Computed values

| formula | case | theory | remark | newly formed O–H bond distance in the product state [Å] |
|---|---|---|---|---|
| amorphous SiO₂ surface bearing 4.1 OH per square nanometer | etch step (*O)SiF3 + H2O(g) + H2O(g) → *OH + H2O(g) + SiF3(OH)(g) (H2O breaking the last Si-O back bond, with a second H2O as the proton's relay; once the site has reacted with 2 HF), at the Si atom initially coordinated to three F at 1.56, 1.57 and 1.57 Å and one O at 1.60 Å, breaking the 1.60 Å bond, 1.45 nm² supercell | r2SCAN+rVV10 | one patch of a glass that a learned potential made; one site of one small amorphous model; the surface is metastable, as it has a lower form | 0.98 |